Computed values

## MgLaCu2Ga2 [P-3m1], (11-20) surface, 8.5 Å film
DFT (PBEsol) results
DOS near EF (about ±0.2 eV): 0.746 states/eV per atom

## Pt3Ag2 [No. 139]
DFT-LDA results
DOS near EF (about ±0.2 eV): 1.132 states/eV per atom

## Pd5NiGeSi2 (010) [No. 38], 5.6 Å film
r2SCAN meta-GGA results
DOS near EF (about ±0.2 eV): 0.314 states/eV per atom

## RuNi2Cu [P-6m2], (11-20) surface, 3.8 Å film
r2SCAN meta-GGA results
DOS near EF (about ±0.2 eV): 1.006 states/eV per atom
spin polarization P close to the Fermi level: -22.92 %
maximum spin magnetic moment on a single atom: 1.235 μ_B